## C15 Co<sub>2</sub>Nb, Ti<sub>Nb</sub>, 1 in 8
optB86b-vdW results
density of states within about 0.4 eV of the Fermi level: 1.584 states/eV per atom
spin polarisation near the Fermi level: -2.59 %
net spin moment of the cell: 1.68 μB
largest spin moment on one atom: 0.116 μB